{"formula": "PdTa2S4TeSe", "sg": "Cm", "xc": "PBEsol", "remark": "doubtful: it includes the strain energy of another functional's geometry", "enthalpy of mixing ΔH_mix from the Cm end members PdTa2S4Se2 and PdTa2S4Te2 [meV/atom]": -1.511}